Calculated properties

[LC-ωPBE-D3(BJ)/SMD//B3LYP-D4] aqueous VO(OH)2-OVO(OH)2 + F⁻ reaction (V–O cleavage, V2O5 cluster model), 3 further explicit waters, etchant at 1 mol/L, a path on which the metal first binds the new group (remark: this method missed its lab check; includes the metal's uptake of water; the metal may hold too few waters; forms with a further bridge, which can be much lower, were left out): Gibbs energy of the reactant complex relative to the separated reactants (25 °C) = 11.3 kJ/mol, Gibbs energy of the first transition state relative to the separated reactants (V-F forms and H transfer, 25 °C) = 37.2 kJ/mol, Gibbs energy of the first intermediate relative to the separated reactants (with the bond whole and a new group other than water on the metal, 25 °C) = -6.0 kJ/mol, Gibbs energy of the second intermediate relative to the separated reactants (with the bond whole and a new group other than water on the metal, 25 °C) = 3.1 kJ/mol, Gibbs energy of the third transition state relative to the separated reactants (V-O breaks, 25 °C) = 28.3 kJ/mol, Gibbs energy of the product complex relative to the separated reactants (25 °C) = 15.4 kJ/mol
[rev-vdW-DF2] Si-precovered Ru(0001) (15.7 Si per nm²) with adsorbed SiCl2, 1.02 nm² cell (remark: the layer is metastable): net Bader charge on the adsorbate = -0.01 e, work function change on adsorption = 0.06 eV, highest harmonic wavenumber of the adsorbate = 522 cm-1
[r2SCAN+rVV10//rev-vdW-DF2] reaction Ti(NH2)(Cp)* → TiCp(NH)* + H* on N/Ti-terminated TiN(100) (remark: this method puts whole depositions too far uphill): reaction energy (each species adsorbed separately) = 0.44 eV
[RPBE] 3-atom Bi cluster on bare NiSi(010), in the setting Pnma, whose b is the shortest axis, lowest form found, including any reaction with the surface (remark: the same calculation in r2SCAN+rVV10 missed its lab check; may include a change of the surface itself; it reacts with the surface, and a lower structure may well be missing; the thin slab distorts; the surface is metastable, as it has a lower form): binding energy per atom against isolated adatoms (positive if bound) = -0.14 eV, binding energy per atom against free atoms (positive if bound) = 2.81 eV
[DFT-r2SCAN] a-InGaZnO4 (cooling rate 270 K/ps), O atom (bonded to 1 In and 2 Ga; 3.01 Å from the defect) at an O vacancy holding one H (charge +1; as H on metal; the missing O was bonded to 2 In and 2 Zn; nearest metals Zn at 1.7 Å, Zn at 2.0 Å, In at 2.1 Å, In at 3.0 Å and In at 3.5 Å) (remark: not checked against measurements; a learned potential made the glass; without the cell's charged background, about 0.2 eV higher per unit of positive charge; with the core hole its sign may differ): initial-state O 1s binding-energy shift (relative to its element's mean in the defect-free film) = -0.14 eV, initial-state O 1s binding-energy shift (relative to the same atom without the defect) = 0.09 eV
[r2SCAN+rVV10] unsupported ultrathin film of rutile-phase TiO2 (P42/mnm) consisting of 8 cation planes parallel to (100), bare (remark: not checked against measurements): surface energy (mean of both faces) = 1.17 J/m2, magnitude of the difference between its faces' vacuum levels = 0.01 eV
[r2SCAN+rVV10] unsupported 5-cation-layer Hf0.5Zr0.5O2 (010) slab cleaved from the centrosymmetric orthorhombic Pbcn phase, indexed on a 4.9 × 5.7 × 5.2 Å cell, Hf and Zr in alternate planes, bare (remark: not checked against measurements): spacing between cation layers 1 and 2 (counted from the face with the higher vacuum level) = 2.796 Å, spacing between cation layers 2 and 3 (counted from the face with the higher vacuum level) = 2.832 Å, spacing between cation layers 3 and 4 (counted from the face with the higher vacuum level) = 2.832 Å, spacing between cation layers 4 and 5 (counted from the face with the higher vacuum level) = 2.773 Å
[DFT (LDA)] zinc blende AlN with In on 25% of the cation sites, stress-free, one quasi-random Al36In12N48 cell (remark: not checked against measurements): energy relative to the wurtzite phase = 29.0 meV per formula unit
[r2SCAN+rVV10//rev-vdW-DF2] MoCl5* on Mo(321) (remark: the same calculation in rev-vdW-DF2 missed its lab check on binding energies; some starts fell apart, so it may be short-lived): harmonic free energy of adsorption at 10 Pa (200 °C) = -6.18 eV, harmonic free energy of adsorption at 10 Pa (300 °C) = -5.90 eV, harmonic free energy of adsorption at 10 Pa (400 °C) = -5.61 eV
[DFT-r2SCAN] interstitial C at the coincidence interface of tetragonal MoSi2(110) with N-terminated wurtzite AlN(000-1), most stable interstitial site, one solute atom per 0.71 nm², matched at 4:9 surface cells, rotated by 0.1°, AlN strained by -2.8% and -3.1% (remark: not checked against measurements; an idealized interface, with no sites tried inside the AlN): segregation energy from an interstitial site in bulk MoSi2 (negative if bound) = -3.69 eV
[ωB97X-D3(BJ)] the transition state of the gas-phase insertion BCl3 + SiCl2 → BCl2SiCl3, singlet path: magnitude of the imaginary frequency = 165 cm-1, total Hirshfeld charge on the first reactant's atoms = -0.01 e
[r2SCAN+rVV10] one Cu atom on free-standing monolayer 1T-ZrS2 with two S vacancies, one in each face and as close as they can be (remark: this method missed its lab check; the empty opening is metastable): binding energy (at its deepest site, against the free atom, positive if bound) = 3.82 eV, energy relative to the free atom (at the transition state for passing through) = -2.73 eV, energy relative to bulk Cu (at its deepest site) = 0.32 eV, energy relative to bulk Cu (at the transition state for passing through) = 1.41 eV, energy relative to an adatom on the pristine sheet (at its deepest site) = -0.57 eV, energy relative to an adatom on the pristine sheet (at the transition state for passing through) = 0.53 eV
[r2SCAN-D4//ωB97X-D3(BJ)] gas-phase dissociation SiCpCl → SiCl + Cp (remark: not checked against measurements): bond dissociation energy at 0 K = 3.07 eV
[r2SCAN + T-matrix and Boltzmann transport] zinc blende Ge0.5Si0.5, interstitial Li, ordered model, charge +1, no free-carrier scattering, 1e20 defects/cm³ (remark: this method missed its lab check on dopants that give free carriers; the real, disordered material conducts heat much less well): lattice thermal conductivity at 200 K = 159 W/(m K), lattice thermal conductivity at 400 K = 81.4 W/(m K), lattice thermal conductivity at 600 K = 54.4 W/(m K)
[ωB97X-D3(BJ)] gaseous MoO2MeCl, name: chloro(methyl)dioxomolybdenum: Mo-O distance (center to ligand) = 1.664 Å, Mo-C distance = 2.091 Å, Mo-Cl distance = 2.254 Å, C-Mo-Cl angle = 109 degrees, C-Mo-O angle = 106 degrees, Cl-Mo-O angle = 113 degrees
[ωB97X-D3(BJ)] intermediate species in the vapor-phase ligand exchange of MoO2F2 with AlH3 producing MoH(O)2F and AlH2F, singlet, whose only reacting bonds are the old Mo-F and the new Mo-H, off the path: Mo-F distance (bond that the reaction breaks) = 1.84 Å, Mo-F Mayer bond order (bond that the reaction breaks) = 0.86, Al-H distance (bond that the reaction breaks) = 3.30 Å, Al-H Mayer bond order (bond that the reaction breaks) = 0.00, Mo-H distance (bond that the reaction forms) = 1.67 Å, Mo-H Mayer bond order (bond that the reaction forms) = 0.95
[DFT-r2SCAN] amorphous In-Ga-Zn oxide (In:Ga:Zn = 10:1:1), In atom (bonded to 5 O and 1 H; to 6 O without the defect; 2.01 Å from the defect) at an O vacancy holding one H (charge -1; as H on metal; the missing O was bonded to 3 In; nearest metals In at 2.1 Å, In at 2.2 Å, In at 2.4 Å, Ga at 2.9 Å and In at 3.5 Å) (remark: such values missed their lab check, which had only other elements; a learned potential made the glass; it may ionize in a larger cell; metals trap two of the electrons, and in HSE06 such forms are almost never as stable as charge +1; includes a lasting rearrangement of the glass): quadrupole coupling C_Q of ¹¹⁵In = 64 MHz, field-gradient asymmetry η = 0.89
[DFT-r2SCAN] a Si dangling bond (backed by three Si) near the interface of SiO2 on Si(001) (model 3), 0.9 Å into the Si from interface 2 (remark: one site in one model; the same calculation in HSE06 failed its lab check): effective correlation energy U (charge 0) = 0.98 eV
[a collision-limit estimate on ωB97M-V//PBE0-D3(BJ)] gas-phase reaction TeMe(iPr) → TeMe + iPr (remark: not checked against measurements; spin-orbit coupling is treated only roughly): log10 of an upper bound on the high-pressure rate constant in s⁻¹ (200 °C) = -2.9, log10 of an upper bound on the high-pressure rate constant in s⁻¹ (300 °C) = 0.9, log10 of an upper bound on the high-pressure rate constant in s⁻¹ (400 °C) = 3.5
[ωB97M-V/SMD//B3LYP-D4] the first intermediate in the aqueous cleavage of the Si-Si bond of SiH2(OH)-SiH3 (a cluster model of silicon) by HF2⁻, 3 further explicit waters, etchant at 1 mol/L, associative path; at this point: adduct: Si-Si Wiberg bond order (bond to the leaving group) = 0.95, intrinsic atomic orbital charge on the central Si = 0.92 e, intrinsic atomic orbital charge on the leaving Si = 0.31 e, Si-F Wiberg bond order (new bond) = 0.41
[scalar-relativistic ωB97M-V] P–Ag pair (neutral atoms, isolated), lowest electronic state found, classical scattering by the repulsive part of the potential, by centre-of-mass energy (remark: not checked against measurements): momentum-transfer cross section (at 100 eV) = 3.71 Å², momentum-transfer cross section (at 300 eV) = 2.33 Å², momentum-transfer cross section (at 1000 eV) = 1.21 Å², momentum-transfer cross section (at 3000 eV) = 0.582 Å²
[harmonic transition-state theory on RPBE//rev-vdW-DF2] the reaction Hf(NH2)I4* → Hf(HI)(NH)I3* on Hf/N-terminated HfN(100) (remark: the program warned about an electronic state): log10 of the forward rate constant in s⁻¹ (200 °C) = -0.7, log10 of the forward rate constant in s⁻¹ (300 °C) = 1.9, log10 of the forward rate constant in s⁻¹ (400 °C) = 3.7, log10 of the backward rate constant in s⁻¹ (300 °C) = 11.9
[r2SCAN on HSE06 geometries] Si, Al at a substitutional site paired with interstitial Cr, charge +1, spin 2, about Cs symmetry, nucleus: Si with 4 Si at 2.33 to 2.36 Å, 4.88 Å from the atom with the most spin (remark: the isotropic part lacks core polarization): isotropic ²⁹Si hyperfine coupling a = -7.07 MHz, axial ²⁹Si hyperfine coupling b (A∥ = a + 2b) = -0.68 MHz
[r2SCAN+rVV10] a shorted capacitor of wurtzite Al0.67Sc0.33N (0001) between SrO-ended SrRuO3(001) electrodes, 8 cation planes thick, ordered alloy with zigzag chains of the rarer cation, cubic perovskite SrRuO3 strained to fit the film, abrupt single-domain model, polarity named as it started, planes counted from the interface that the polarization points away from (remark: not checked against measurements; the electrode is strained by up to 6.2%; the film didn't stay uniform, so its phase and any polarization are only the starting ones; an electrode reconstructed): density of states at the Fermi level in cation plane 7 = 0.00082 per eV per cation, density of states at the Fermi level in cation plane 8 = 0.0041 per eV per cation